With r2SCAN meta-GGA, we obtain for La31SnO32Se8S16 (Pmm2) an E_form of -3.07 eV atom⁻¹.
Calculations on scandium cobalt zinc silicide (Sc8Co12ZnSi3) (P-3m1) with r2SCAN meta-GGA yield an E_form of -0.46 eV atom⁻¹.
With r2SCAN meta-GGA, we obtain for Ba4Ga2HfTeO12 (C2/m) an E_form of -2.68 eV atom⁻¹.
Calculations on rubidium aluminum oxide (Rb3AlO3) (C2/m) with r2SCAN meta-GGA yield an E_form of -2.11 eV atom⁻¹.
With r²SCANh, we obtain for B2O3 (P-6) an E_form of -2.53 eV atom⁻¹. Experimentally, B2O3 (hexagonal, P3121) has a formation enthalpy of -1273.5 kJ/mol (298 K).
With r2SCAN meta-GGA, we obtain for aluminum titanium oxide (Al2TiO5) (Pnma) an E_form of -3.27 eV atom⁻¹. When Al2TiO5 (Cmcm) is measured, the formation enthalpy is -2607 kJ/mol, or -3.3775 eV/atom (298 K).
Calculations on copper cadmium indium selenide (Cu2CdIn2Se5) (Cm) with r²SCAN+rVV10 yield an E_form of -0.56 eV atom⁻¹.
With r²SCAN+rVV10, we obtain for LaDyO2Cl2 (P4mm) an E_form of -3.55 eV atom⁻¹.
Calculations on TlO(OH) (Cmc21) with r²SCAN+rVV10 yield an E_form of -0.91 eV atom⁻¹.
Calculations on Rb2Mo3Tc3Sb3Se3 (P-6) with r²SCAN+rVV10 yield an E_form of -0.45 eV atom⁻¹.
With r2SCAN meta-GGA, we obtain for scandium rhodium oxide (ScRhO3) (P21/c) an E_form of -2.29 eV atom⁻¹.
Calculations on vanadium tungsten tin antimonide (V3W13SnSb) (I4mm) with r2SCAN meta-GGA yield an E_form of -0.02 eV atom⁻¹.
Calculations on Ca4SiTe2 (I-42d) with r²SCANh yield an E_form of -1.30 eV atom⁻¹.
With r²SCAN+rVV10, we obtain for the Na-Cu-Sn compound NaCu2Sn (P-3m1) an E_form of -0.03 eV atom⁻¹.
With r2SCAN meta-GGA, we obtain for cesium titanium oxide (Cs18Ti4O17) (P-1) an E_form of -2.12 eV atom⁻¹.
With r2SCAN meta-GGA, we obtain for barium beryllium oxide (BaBe2O3) (Cmcm) an E_form of -2.94 eV atom⁻¹.
Calculations on cesium palladium iodide (Cs8PdI6) (Fm-3m) with r²SCAN+rVV10 yield an E_form of -1.37 eV atom⁻¹.
Calculations on Y(BF4)3 (P3121) with r2SCAN meta-GGA yield an E_form of -3.34 eV atom⁻¹.
With r2SCAN meta-GGA, we obtain for SrIr4Zn8 (I4/mmm) an E_form of -0.33 eV atom⁻¹.
Calculations on cerium silicide (CeSi2) (I41/amd) with r2SCAN meta-GGA yield an E_form of -0.68 eV atom⁻¹. In experiments on it, the formation enthalpy is -218 kJ/mol (298 K).
Calculations on BiZnNbO6 (P-421m) with r2SCAN meta-GGA yield an E_form of -1.81 eV atom⁻¹.
With r²SCAN+rVV10, we obtain for CsSiB2 (I4/mmm) an E_form of 0.01 eV atom⁻¹.
With HSE06 hybrid DFT, we obtain for SiP (C2/m) an E_form of -0.19 eV atom⁻¹. Measurements on SiP (Cmc21) find a formation enthalpy of -61.9 kJ/mol, or -0.321 eV/atom (298 K).
Calculations on the Sc-Ti-Pd-Sn compound ScTiPd2Sn2 (P-4m2) with DFT-LDA yield an E_form of -0.75 eV atom⁻¹.